- cubic Co₃Cu₃Te₂O₁₂ (I2₁3): r²SCAN+U absolute local spin moment on Cu including SOC 0.68 μ_B, absolute local spin moment on Co including SOC 2.58 μ_B, total spin moment (SOC included) 6.00 μB per formula unit
- tetragonal Au₁₂Cu₃Mn (P4/mmm): r2SCAN absolute local spin moment on Mn including SOC 4.36 μ_B
- tetragonal PtRh₂Ni (P4mm): r2SCAN absolute local spin moment on Ni including SOC 0.82 μ_B, absolute local spin moment on Rh including SOC 0.30 μ_B, absolute local spin moment on Pt including SOC 0.23 μ_B
- triclinic MoYbO₄Cl (P1̄): r2SCAN absolute local spin moment on Yb including SOC 0.84 μ_B, total spin moment (SOC included) 0.91 μB per formula unit